an adlayer of SiF on Ir(211), 1.09 nm² cell by r2SCAN+rVV10//rev-vdW-DF2 (remark: at best metastable in rev-vdW-DF2) => E_f/adsorbate (mean) at 11.9 per nm², gas references HF, SiH4 and H2 -3.09 eV
surface decomposition of N(CH3)2* to CH3NCH2* + H* on the Si termination of NbSi2(10-12) by optB88-vdW//rev-vdW-DF2 (remark: the same calculation in rev-vdW-DF2 missed its lab check) => E_TS − E_IS, with the adsorbed reactant as initial state 1.45 eV
reaction Mo(NH2)3(g) → Mo(NH2)2(g) + NH2(g) by CCSD(T)//ωB97X-D3(BJ) (remark: not checked against measurements) => bond dissociation energy D_0 3.58 eV
hexagonal WC (tungsten carbide) (P-6m2, #187), free-standing (11-20) slab, 0.73 nm thick,, number of atomic layers: 5, T: 300 K, transport axis: [1-100] by RPBE on rescaled r2SCAN geometries (remark: not checked against measurements; functionals differ widely on its moments) => Sharvin conductance per unit width 2.92 G₀/nm, specific ballistic conductance G_b/A 0.308 ×10¹⁵ S/m², ratio of ballistic conductance per cross-sectional area to that of the bulk 1.12, fraction of bulk conductivity at the same constant scattering time 0.640
the gas-phase dissociative electron attachment e⁻ + MnOCl2 → MnCl2⁻ + O by ωB97M-V//ωB97X-D3(BJ) (remark: not checked against measurements; unsure, as CCSD(T) disagrees) => 0 K thermochemical limit for the reaction 0.52 eV
H-terminated Si(100)-(2×1) (one H per dimer atom), ordered monolayer of the alkene C6H12 (Si-H* + R-CH=CH2 → Si-CH2CH2R*, R = butyl), areal density 3.38 nm⁻², 2-molecule supercell by rev-vdW-DF2 (remark: not checked against measurements) => SAM formation energy per molecule vs the unfunctionalized surface and gas-phase precursor (negative if exothermic) -1.71 eV, ΔE_rxn per unit area (vs uncoated surface + gas, negative if exothermic) -5.8 eV/nm²
gaseous [Au(triaz)]2, triaz: 1,3-diisopropyltriazenido by PBE0-D3(BJ) => d_Au-N (central atom-ligand bond) 2.042 Å, intrinsic atomic orbital partial charge on the central gold 0.36 e, atoms-in-molecules (AIM) charge of the central Au atom 0.34 e, central atom–central atom distance 2.679 Å
wurtzite gallium(III) nitride, Pd atom occupying a Ga lattice site (Pd_Ga) by DD-RSH-CAM => ZPL for capture of a valence-band hole (initial charge state -1) 2.39 eV, Franck–Condon relaxation energy on hole trapping by the -1 charge state 0.55 eV, mean phonon energy ħω for hole capture at q = -1 59 meV, lower limit on the Huang–Rhys factor for hole capture by a center of charge -1 9.3, crossing-point barrier for nonradiative multiphonon hole capture by the center in charge state -1 1.55 eV, PL band maximum ħω_max for radiative capture of a VBM hole in charge state -1 1.84 eV
gas-phase dissociative ionization e⁻ + InHEt2 → InHEt + C2H5⁺ + 2 e⁻ by CCSD(T)//ωB97X-D3(BJ) (remark: not checked against measurements) => 0 K thermochemical limit for the reaction 10.59 eV
reaction H2* + Br* → HBr* + H* on Si-terminated tetragonal MoSi2(112) by r2SCAN+rVV10//rev-vdW-DF2 (remark: the same calculation in rev-vdW-DF2 missed its lab check) => barrier height from the separately adsorbed reactants 1.00 eV
In-Ga-O in the amorphous phase (In:Ga at. ratio 1:5), O atom (bonded to 1 In and 2 Ga; 3.02 Å from the defect) at an O vacancy holding one H (charge -1; as H on metal; the missing O was bonded to 3 Ga; nearest metals Ga at 1.9 Å, Ga at 2.0 Å, Ga at 2.6 Å, Ga at 3.2 Å and Ga at 3.4 Å) by r²SCAN (remark: not checked against measurements; a learned potential made the glass; metals trap two of the electrons, and in HSE06 such forms are almost never as stable as charge +1; without the cell's charged background, about 0.2 eV higher per unit of positive charge; with the core hole its sign may differ) => ΔE_B(O 1s, initial state) with respect to the pristine-film O average -0.52 eV, defect-induced initial-state shift in the O 1s binding energy of the same atom -0.41 eV
splitting of IrO2(OH)⁺ in vacuum into neutral IrO2 and the OH cation by ωB97M-V//ωB97X-D3(BJ) (remark: not checked against measurements; the double hybrid and the other functionals disagree) => dissociation energy D_0 6.06 eV
CH3NH* fragmentation step giving CH3* + NH* on an Co(0001) slab by harmonic transition-state theory on r2SCAN+rVV10//rev-vdW-DF2 (remark: the same calculation in rev-vdW-DF2 missed its lab check on barriers) => lg(k_fwd/s⁻¹) at 200 °C 0.4, lg(k_fwd/s⁻¹) at 300 °C 2.6, lg(k_fwd/s⁻¹) at 400 °C 4.2, log10 of the reverse rate coefficient in s⁻¹ per surface site at 300 °C, for unit coverages of the reacting species -2.9
SbH2Br⁻(g) → SbH2(g) + Br⁻(g) by ωB97M-V//ωB97X-D3(BJ) (remark: not checked against measurements) => dissociation energy D_0 0.51 eV
the aqueous equilibrium [Hf(HPO4)(OH)2(H2O)3] ⇌ [Hf(HPO4)(OH)3(H2O)2]⁻ + H⁺, ligand, in any protonation state: phosphate by PBE0-D3(BJ)/SMD//B3LYP-D4 with no outer waters and a literature proton hydration energy (remark: the same calculation in ωB97M-V/SMD missed its lab check; the method's mean absolute error on like measurements is 4.1 log units) => acidity constant pK_a at 25 °C 2.9
diffusion of the Si self-interstitial along the Σ5 (210)[001] symmetric tilt grain boundary in fluorite NiSi2 by PBEsol (remark: not checked against measurements) => energy barrier to migration along [001] 0.52 eV, energy barrier to migration along [1-20] 0.52 eV
gas-phase reaction SbH3 + HF → SbH2F + H2 by r2SCAN-D4//PBE0-D3(BJ) (remark: not checked against measurements; the barrier from the reactants' complex may be much higher) => single-step enthalpy barrier at 298 K from separated reactants 125.1 kJ/mol
reaction Ru(C2H5)Cp(CO)2* + O* → Ru(C2H5)Cp(CO)* + CO2* on Ru(10-15) by rev-vdW-DF2 (remark: this method missed its lab check; a lower path, on which other bonds change too, may exist; a much lower path may exist) => barrier height from the separately adsorbed reactants 2.19 eV
pair of neutral As and Cs atoms in vacuum, ΔE = E_pair − ΣE_atom, lowest electronic state identified by scalar-relativistic LDA (remark: not checked against measurements) => interaction energy ΔE_int at 2.2 Å 0.455 eV, interaction energy ΔE_int at 2.4 Å -0.453 eV, interaction energy ΔE_int at 2.6 Å -1.009 eV, interaction energy ΔE_int at 2.8 Å -1.405 eV
one Re atom on substrate-free monolayer 1H-MoS2 with a Mo-centred vacancy complex that includes all six S neighbours, three from each face by rev-vdW-DF2 on r2SCAN+rVV10 geometries (remark: the same calculation in r2SCAN+rVV10 missed its lab check; includes a lasting relaxation of the sheet; the empty opening is metastable; a lower state that displaces an atom of the sheet isn't counted) => energy at the most stable site relative to an adatom on the pristine sheet -6.35 eV
amorphous InGaZnO4, O atom (bonded to 2 In and 2 Zn; 3.43 Å from the defect) at interstitial H (charge +1; as a hydroxyl; nearest metals Ga at 2.4 Å, In at 2.6 Å, Ga at 2.8 Å, Ga at 2.9 Å and Zn at 3.0 Å) by LAK on r2SCAN geometries (remark: such values missed their lab check; a learned potential made the glass; includes a lasting rearrangement of the glass) => ¹⁷O quadrupolar coupling constant C_Q 2.80 MHz
a-Si2N2O, reaction Si-N + NH3 → Si-NH2 + H-N of one molecule with one Si-N bond, at a typical 1.75 Å bond making Si–N–Si angles of 90° and 151°, target Si bonded to 4 N, leaving N to 3 Si by transition-state theory on r2SCAN+rVV10 (remark: not checked against measurements; a learned potential made the glass; other bonds change too; the highest of 2 saddles; leaves out any barrier to the bond's final parting; no tunnelling or back reaction) => log₁₀ of the pseudo-first-order rate constant per bond in s⁻¹, in equilibrium with gas at 1 bar and 400 °C -17.9, log₁₀ of the pseudo-first-order rate constant per bond in s⁻¹, in equilibrium with gas at 1 bar and 900 °C -8.3
sphalerite-type Al0.67Sc0.33N with Gd occupying 4.17% of the cation sublattice, fully relaxed, single Al30Sc16Gd2N48 SQS by HSE06 on r2SCAN+rVV10 geometries (remark: not checked against measurements) => total energy relative to the wurtzite structure 125.4 meV per formula unit
pair of neutral S and Rh atoms in vacuum, ΔE = E_pair − ΣE_atom, lowest electronic state identified by scalar-relativistic PBE0 (remark: not checked against measurements) => interaction energy ΔE_int at 2 Å -3.597 eV
AlN(10-10) fully covered with Al-OH and N-H groups (one OH per top Al, one H per top N), Hf atom (in C6H18HfN3; bonded to 3 N, and to 2 O of the surface) of the adsorbed product of the step O-H* + Hf(NMe2)4 → O-Hf(NMe2)3* + HNMe2, surface coverage 1.08 nm⁻² by HSE06 ΔSCF on r2SCAN+rVV10 geometries (remark: its lab check passed, but had no case like this; the surface is metastable, as it has a lower form; its calibration, in a metal, may not carry over; the product may have lower forms; less sure for a transition metal in a compound) => BE(Hf 4f7/2) relative to E_vac of the surface prior to adsorption (single-line experimental calibration) 19.70 eV
rutile TiO2–SiO2 with (101) superlattice ordering, cation planes per layer: 1/1, stress: 0, space group: P21, axes: ideal rutile by PBEsol (remark: the same calculation in r2SCAN+rVV10 missed its lab check; the cell is polar, so this may be a frozen ferroelectric's response; undoped rutile TiO2 comes out much too soft) => frequency of the soft mode polarized along a 125 cm⁻¹, frequency of the soft mode polarized along b 117 cm⁻¹, soft-mode wavenumber along c 204 cm⁻¹, soft-mode fraction of the ionic dielectric tensor component ε_ion,aa 0.74, soft-mode dielectric strength normalised to the sum over all polar phonons (E ∥ b) 0.56, relative contribution of the soft mode to the lattice dielectric constant along c 0.38
monoclinic (P21/c) Hf0.5Zr0.5O2 with Sr on 6.25% of the cation sites and compensating vacancies on 3.12% of the O sites, clamped to the polar phase's (111) plane at +2% biaxial strain, in its own lowest orientation, one quasi-random Hf15Zr15Sr2O62 cell by r2SCAN+rVV10 => mean net Bader charge of Sr 1.60 e, mean net Bader charge of Hf 2.71 e, mean net Bader charge of Zr 2.67 e, mean net Bader charge of O -1.35 e
the gas-phase dissociative ionization e⁻ + Si(tBu)Cl2 → SiCl2⁺ + tBu + 2 e⁻ by B2GP-PLYP-D3(BJ)//ωB97X-D3(BJ) (remark: not checked against measurements) => 0 K thermochemical limit for the reaction 11.24 eV
dissociative attachment process e + CFClBr → F⁻ + CClBr in the gas phase by PBE0-D3(BJ)//ωB97X-D3(BJ) (remark: not checked against measurements) => 0 K thermochemical limit for the reaction 1.14 eV
monoclinic (P21/c) ZrO2 with Li on 6.25% of the cation sites and compensating vacancies on 4.69% of the O sites, stress-free, one quasi-random Zr30Li2O61 cell by LDA => mean static dielectric constant at fixed strain 18.4, lowest principal static κ at fixed strain 16.0, middle eigenvalue of the static dielectric tensor at fixed strain 19.1, highest principal static k value at fixed strain 20.1
adsorbed O2 on the Si termination of C49-TiSi2(021) (indexed with a < c < b) by r2SCAN+rVV10//rev-vdW-DF2 (remark: the same calculation in rev-vdW-DF2 missed its lab check on binding energies; some starts fell apart, so it may be short-lived) => ΔG of adsorption at 200 °C and a pressure of 10 Pa, harmonic adsorbate model -1.54 eV, ΔG of adsorption at 300 °C and a pressure of 10 Pa, harmonic adsorbate model -1.30 eV, ΔG of adsorption at 400 °C and a pressure of 10 Pa, harmonic adsorbate model -1.05 eV
Ta segregated at the Σ5 (310)[001] symmetric tilt grain boundary in bcc Mo, one solute per 0.78 nm² of boundary area by RPBE (remark: only its sign in r2SCAN was checked against measurements) => change in ideal work of separation per segregant atom, Rice-Wang thermodynamic model, segregant remaining at its as-fractured site (negative if embrittling) 0.13 eV